the gas-phase reaction W(CH3)6 → W(CH3)5 + CH3 by a collision-limit estimate on ωB97M-V//PBE0-D3(BJ) with Lindemann falloff (remark: not checked against measurements) => log10 of the upper limit to the rate constant in s⁻¹ at 300 °C in 100 Pa of N2 5.5
the reaction SiClN(C(CH3)(NCH3))(CH3)* → Me-amd* + SiCl* on Si-terminated IrSi(011) (axes b < a < c), Me-amd: N,N'-dimethylacetamidinate by rev-vdW-DF2 (remark: not checked against measurements) => reaction energy E_rxn, non-interacting separate adsorbates 0.49 eV
process Co(O2CH)2(g) + e⁻ → Co(O2CH)(g) + O2CH⁺(g, rearranged) + 2e⁻ by PBE0-D3(BJ)//ωB97X-D3(BJ) (remark: not checked against measurements) => thermochemical reaction threshold ΔE(0 K) 12.38 eV
Ca:HfO2 in the non-polar Pbcn phase, with Ca on 3.12% of cation sites and compensating V_O on 1.56% of O sites, ε_xx = ε_yy = -2% referred to the polar phase's (001) plane, this phase's own lowest-energy orientation, one SQS realization, Hf31CaO63 by DFT-PBEsol (remark: not checked against measurements) => ΔE relative to the polar Pca2_1 film 49.3 meV per formula unit
amorphous HfO2 bearing 6.7 OH per nm², with adsorbed MoF6, 0.84 intact molecules per nm² by r²SCAN+rVV10 (remark: partly dissociated, with a bond stretched by over 18%; one small patch, and a learned potential made the glass; a bond of the surface opens) => net Bader charge of the adsorbate -0.80 e, adsorption-induced vacuum level shift 0.83 eV
amorphous SiO2 with 4.1 OH per nm², reaction O-H* + Hf(OtBu)4 → O-Hf(OtBu)3* + tBuOH (Hf(OtBu)4 = tetrakis(tert-butoxo)hafnium) at a full inhibitor layer of (dimethylamino)trimethylsilane (bound by SiMe3(NMe2) + H* → SiC3H9* + C2H7N; 2.8 per nm²), less one molecule per cell,, 1.45 nm² cell, gas at 10 Pa by transition-state theory on optB88-vdW//r²SCAN+rVV10 (remark: not checked against measurements; one patch of a glass that a learned potential made; the slab has a lower form; with estimated vibrations) => Arrhenius E_a of the reaction from the adsorbed state at 250 °C 0.59 eV, lg(k/s⁻¹) for the reaction starting from the adsorbed state, 250 °C 5.1, log k_b (base 10, backward reaction, s⁻¹) at 250 °C 6.8, E_a,des of the gaseous product at 250 °C (Arrhenius) 0.67 eV, log10 of the first-order rate constant for desorption of the gaseous product in s⁻¹ at 250 °C 8.9, log10 of the probability of reaction per gas-surface collision at 250 °C -3.5
HfN (hafnium(III) nitride) (Fm-3m), cleavage on the (110) plane, interlayer spacing 1.60 Å at the cut, mixed Hf/N termination on both faces by DFT (r2SCAN) => broken-bond density 27.7 per nm², longitudinal modulus along the plane normal 512 GPa
gas-phase reaction Ru(chd)(CO)2 + Si(OH)3(Si(OH)3) → Ru(Si(OH)3)2(chd)(CO)2, second reactant: a molecular model of an oxygen vacancy, which is an Si-Si bond; surface modeled: silica; chd: 1,3-cyclohexadiene by r²SCAN-D4//ωB97X-D3(BJ) (remark: not checked against measurements) => activation enthalpy at 298 K relative to the separated reactants on the singlet surface -23.7 kJ mol⁻¹
P in place of one Ti atom 4.2 Å below the Al-terminated γ-TiAl(110) surface, indices of the four-atom cell by BEEF-vdW on rescaled rev-vdW-DF2 geometries (remark: the same calculation in rev-vdW-DF2 missed its lab check on pure metals) => E_form(P_Ti) with respect to PH3(g) − 3/2 H2(g) and solid Ti -0.26 eV
an isolated pair of neutral Al and Ta atoms, lowest electronic state found, classical scattering by the repulsive part of the potential, Al striking Ta at rest, by laboratory energy by scalar-relativistic r²SCAN (remark: not checked against measurements) => nuclear stopping cross-section ε_n at an incident energy of 115 eV 101 eV Å², nuclear stopping cross-section ε_n at an incident energy of 345 eV 182 eV Å², nuclear stopping cross-section ε_n at an incident energy of 1149 eV 309 eV Å², nuclear stopping cross-section ε_n at an incident energy of 3447 eV 469 eV Å²
amorphous In-Ga-Zn-O (In:Ga:Zn = 4:2:3), O atom (bonded to 3 In and 1 Ga; 2.77 Å from the defect) at interstitial H (charge -1; as H on metal; nearest metals Zn at 1.6 Å, In at 2.1 Å, In at 2.9 Å, In at 3.0 Å and In at 3.1 Å) by LAK on r²SCAN geometries (remark: such values missed their lab check; a learned potential made the glass; usually not the lowest form at this charge) => ¹⁷O quadrupole coupling constant (C_Q) 1.91 MHz
amorphous In-Ga-Zn oxide (In:Ga:Zn = 2:1:1), O atom (bonded to 1 In, 1 Ga and 1 Zn; 3.77 Å from the defect) at interstitial H (charge +1; as a hydroxyl; nearest metals Zn at 2.6 Å, In at 2.6 Å, In at 2.6 Å, Zn at 3.0 Å and Ga at 3.0 Å) by DFT (r2SCAN) (remark: such values missed their lab check; a learned potential made the glass) => ¹⁷O quadrupole coupling constant (C_Q) 5.05 MHz, EFG asymmetry parameter η 0.04
melt-quenched amorphous InGaZnO4 (quench rate 270 K/ps), O atom (of a hydroxyl; neighbours Ga at 1.85 Å (which has 4 O), In at 2.21 Å (5 O); H at 0.967 Å; 0.97 Å from the defect) at interstitial H (charge +1; as a hydroxyl; nearest metals Ga at 2.5 Å, In at 2.7 Å, Zn at 3.0 Å, In at 3.2 Å and Ga at 3.6 Å) by LAK on r²SCAN geometries (remark: such values missed their lab check; a learned potential made the glass; the sign means little, as η is near 1) => ¹⁷O quadrupole coupling constant (C_Q) -7.04 MHz, EFG asymmetry parameter η 0.93
NH2NH(a) → NHNH(a) + H(a) on the Ir(111) facet by rev-vdW-DF2 (remark: this method missed its lab check) => activation barrier relative to the adsorbed reactant 1.05 eV
clean Mo(110) surface, Si atom (in C3H9Si; bonded to 3 C, and to 3 Mo of the surface) of the adsorbed product of the step SiMe3(NMe2) → SiMe3* + NMe2*, surface concentration Γ = 0.89 nm⁻² by RPBE ΔSCF on r²SCAN+rVV10 geometries (remark: not checked against measurements; the product may have lower forms) => core-level Si 2p3/2 binding-energy shift (relative to Si bonded to N and 3 C in gaseous SiMe3(NMe2), after adding the adsorbate-free surface's work function) -1.46 eV
Nb(110) with 0.8 F/nm² on the terrace, etch step *Nb + *F → NbF(g) (the Nb is an adatom, and takes F from the terrace), surface unit cell of 1.23 nm² by r²SCAN+rVV10 => r(Nb-F) at the TS, bond formed 2.45 Å, Nb-F distance at the transition state, a bond that the reaction breaks, shorter of two 2.27 Å, r‡(Nb-F), longer of two cleaved bonds 2.44 Å, lower limit of the imaginary vibrational frequency at the transition state 77 1/cm
organosilicate glass (SiCOH) with one methyl group to each Si (modelled as Si22C22O33H66), reaction Si-O + H2 → Si-H + H-O of one molecule with one Si-O bond, at one 1.64 Å bond picked for a low transition state, with the attacked Si bonded to 2 O and 2 C, and the leaving O to 2 Si at an angle of 137° to the bond, before the molecule comes by r²SCAN+rVV10 (remark: the glass is a bond-switching model) => net atomic charge on the attacked Si (Bader) 3.04 e, net atomic charge of the leaving O from Bader analysis -1.64 e
hydroxylated bixbyite In2O3(111), with 3.4 bridging OH per nm², band of the O-H stretch of OH bonded to three In (3 modes per cell), 1.8 nm² cell by DFT-PBEsol => mean internuclear distance r of the bonds taking part in the stretch 0.974 Å
gas-phase reaction PH2(NiPr2) → PH3 + iPrN=CMe2 by r²SCAN-D4//PBE0-D3(BJ) (remark: not checked against measurements) => ΔH(298 K) of reaction 41.1 kJ mol⁻¹
monoclinic zirconium(IV) oxide (P21/c), Zr-site Ag, most stable configuration of each charge state by DFT (r2SCAN) (remark: not checked against measurements) => lowest eigenvalue of the elastic dipole tensor in charge state -3, with the Fermi level at the VBM (positive for lattice expansion) 6.8 eV, middle eigenvalue of the elastic dipole tensor, charge state -3, E_F at the valence band maximum (positive for lattice expansion) 13.7 eV, P_max(q = -3, E_F = E_VBM), largest eigenvalue of the elastic dipole tensor (positive = expansion) 22.5 eV
gaseous GeHI, name: iodogermylene by r²SCAN-D4//ωB97X-D3(BJ) (remark: not checked against measurements) => IE_ad 8.78 eV, adiabatic electron affinity (EA_a) 1.66 eV
Os (osmium) (P63/mmc), substitutional Si impurity by DFT (r2SCAN) (remark: not checked against measurements) => solution energy of Si relative to bulk Si 0.54 eV
gas-phase dissociative ionization e⁻ + AlH2(OSiMe3) → AlH2⁺ + OSiMe3 + 2 e⁻ by PBE0-D3(BJ)//ωB97X-D3(BJ) (remark: not checked against measurements) => thermochemical reaction threshold ΔE(0 K) 12.73 eV
gas-phase reaction SbH2(NEt2) → SbH2(NHEt) + C2H4 by transition-state theory on ωB97M-V//PBE0-D3(BJ) (remark: not checked against measurements) => log10 of the first-order rate coefficient at the high-pressure limit, in s⁻¹, at 200 °C -16.0, log10 of the first-order rate coefficient at the high-pressure limit, in s⁻¹, at 300 °C -10.8, log10 of the first-order rate coefficient at the high-pressure limit, in s⁻¹, at 400 °C -7.2
product complex in the Ir(SiH3)(CO)3 + CH3CHCH2 silylation channel of the gas-phase Ir(CH2CHCH2)(CO)3 + SiH4 reaction, multiplicity: singlet by ωB97X-D3(BJ) => ΔS(298 K, 1 bar) relative to separated reactants -138.9 J/(mol K), Hirshfeld group charge Q of the atoms originating from the first reactant 0.06 e
Si(001)-(2×1):H surface, apart from the reacting sites, reaction SiH3CH3(g) → SiH3* + CH3* (dissociative adsorption) at the two atoms of one dimer (bare Si and bare Si), surface cell area 2.36 nm² by transition-state theory on RPBE//r²SCAN+rVV10 (remark: r2SCAN+rVV10 missed its lab check on barriers) => base-10 logarithm of the per-site rate (s⁻¹, per free site) of barrier crossing from the gas at 1 Torr and 400 °C -8.8, base-10 logarithm of the per-site rate (s⁻¹, per free site) of barrier crossing from the gas at 1 Torr and 600 °C -6.3, base-10 logarithm of the per-site rate (s⁻¹, per free site) of barrier crossing from the gas at 1 Torr and 800 °C -4.6, base-10 logarithm of the per-site rate (s⁻¹, per free site) of barrier crossing from the gas at 1 Torr and 1000 °C -3.5
thermal ALD of CoSi2 on Si-terminated CoSi2(111) from Co(acac)3, then SiH2Cl2, doses: 10 Pa for 2 s then 100 Pa for 10 s, with 5 s purges, acac: acetylacetonate by a mean-field microkinetic model on rev-vdW-DF2 (worse than guessing on published processes) (remark: this model missed its lab check; growth from the precursor alone may be false; the model has no sink for the precursor's carbon, so any that stays limits growth; saturation is unsure, as dense layers rebuild the surface; no growth of CoSi2, with solid SiO2 favoured; that may be false, as this functional puts deposition too far uphill) => net GPC (Co, 100 °C) 0.00 atoms/nm², net GPC (Si, 100 °C) 0.00 atoms/nm²
the gas-phase protolysis Ga(CH3)3 + N2H4 → Ga(NH2NH)(CH3)2 + CH4 by ωB97X-D3(BJ) => length of the newly formed Ga–N bond in the first product 1.83 Å, Mayer bond order of the new Ga-N bond in the first product 1.14, partial atomic charge (Hirshfeld) on Ga in product 1 0.51 e, length of the newly formed H–C bond in the second product 1.10 Å, Mayer bond order of the second product's new hydrogen–carbon bond 1.00
amorphous In-Ga-Zn-O (In:Ga:Zn = 1:1:2), H atom (neighbours Ga at 1.66 Å (which has 3 O), Zn at 1.83 Å (3 O), In at 2.20 Å (5 O); nearest O at 2.65 and 2.66 Å) at an O vacancy holding one H (charge 0; as H on metal; the missing O was bonded to 1 In, 1 Ga and 2 Zn; nearest metals Zn at 1.9 Å, Ga at 2.0 Å, In at 2.1 Å, Zn at 2.3 Å and Zn at 3.4 Å) by HSE06 on r²SCAN geometries (remark: a learned potential made the glass; it may ionize in a larger cell; this form is never the stable one in HSE06) => s-projected atomic spin population (PAW sphere) 0.001 electrons
amorphous In-Zn oxide (In:Zn = 2:1), O atom (bonded to 4 In; 2.82 Å from the defect) at an O vacancy holding one H (charge -1; as H on metal; the missing O was bonded to 3 In; nearest metals In at 1.5 Å, In at 2.1 Å, In at 2.4 Å, Zn at 2.4 Å and In at 3.6 Å) by DFT (r2SCAN) (remark: such values missed their lab check; a learned potential made the glass; it may ionize in a larger cell; metals trap two of the electrons, and in HSE06 such forms are almost never as stable as charge +1; includes a lasting rearrangement of the glass) => ¹⁷O quadrupole coupling constant (C_Q) 1.88 MHz, EFG asymmetry parameter η 0.30
CoAl (cobalt monoaluminide) (Pm-3m), randomly placed Co atoms on Al sites, 11.8 per 100 lattice sites, i.e. 24% of the Al sublattice, ferromagnetic initialization, static lattice, directionally averaged by PBEsol + Kubo-Greenwood (remark: not checked against measurements; functionals differ widely on it) => residual electrical resistivity of the up-spin subband alone (initial moments taken as spin up) 90 uOhm cm, residual electrical resistivity of the down-spin subband alone (initial moments taken as spin up) 820 uOhm cm
interstitial F in amorphous Ga-Zn-O with an Ga/Zn atomic ratio of 1/5, site of a threefold-coordinated fluoride anion at charge -1, F bound to Ga at 1.99 Å and Zn at 2.05 and 2.27 Å, E_F at the bottom of the conduction band, with respect to ½F2 by DD-PBE0 (remark: a learned potential made the glass; not checked against measurements; one site in one model) => E_form, charge state -1 -4.05 eV